Q: What does r2SCAN+rVV10 and r2SCAN give for AgC$_6$F$_5$ (pentafluorophenylsilver) (Cmcm)?
A: The strongest Raman line is 109 cm-1, the strongest Raman line percent of area is 18, the strongest Raman line efficiency is 120 ×10⁻⁹ per cm per sr, the total Raman efficiency is 680 ×10⁻⁹ per cm per sr and the mean electronic permittivity is 3.03.

Task: estimate the r2SCAN meta-GGA result for Ba$_3$Lu$_4$O$_9$ (R3).
Answer: strongest Raman line 216 cm-1, strongest Raman line percent of area 12, strongest Raman line efficiency 29 ×10⁻⁹ per cm per sr, total Raman efficiency 240 ×10⁻⁹ per cm per sr and mean electronic permittivity 4.02

Task: estimate the r2SCAN meta-GGA result for CdAl4P4Se (R3m).
Answer: strongest Raman line 429 cm-1, strongest Raman line percent of area 24, strongest Raman line efficiency 110 ×10⁻⁹ per cm per sr, total Raman efficiency 460 ×10⁻⁹ per cm per sr and mean electronic permittivity 7.21

Q: What does r2SCAN meta-GGA give for anhydrite (calcium sulfate)?
A: The strongest Raman line is 1010 cm-1, the strongest Raman line percent of area is 50, the strongest Raman line efficiency is 82 ×10⁻⁹ per cm per sr, the total Raman efficiency is 160 ×10⁻⁹ per cm per sr and the mean electronic permittivity is 2.59.
As measured, it has an electronic permittivity of 2.5 (anhydrite, polycrystal, optical frequencies).